DFT results

According to r²SCAN+rVV10, Cs4Mg3Hg3Te8 in I222 has a heat of formation of -0.9 eV/atom. At the r²SCANh level, RbLu7Ga6Si2O24 in C2 shows a static relative permittivity of 12. At the r2SCAN meta-GGA level, La2Ti4O11 in P63 shows a heat of formation of -3.5 eV/atom. According to an optimally tuned hybrid, B1 C14 N1 Si16 in Pmm2 has a calculated energy gap of 1.9 eV.